Simulation summary

| Formula | Symmetry | Case | Functional | Remark | Result |
|---|---|---|---|---|---|
| In<sub>4</sub>Bi | C2/m, No. 12 | - | WC | - | density of states N(E) averaged over approximately E<sub>F</sub> ± 0.2 eV 0.461 states/eV per atom |
| SrMgZn | P-6m2 | - | PBEsol | - | frequency of the lowest Γ-point optical mode (negative values denote imaginary frequencies) 86.51 1/cm |
| tetragonal zircon BiVO<sub>4</sub> | I4<sub>1</sub>/amd, No. 141 | Hf<sub>V</sub> defect, with 12.5% hafnium | r2SCAN | - | a 7.308 Å; length of lattice vector c 6.492 Å; average bond length at the dopant site (4 nearest neighbors) 1.937 Å; ΔV/V (per-atom volumes) 0.921 % |
| Fe<sub>11</sub>Ni<sub>2</sub>Co<sub>2</sub>Pt | Pmmm, No. 47 | dopants on mutually distant sites | PBEsol | doubtful: the reference from which the result counts may be unsound | E<sub>int</sub> of the pair (< 0 for attraction) 0.040 eV |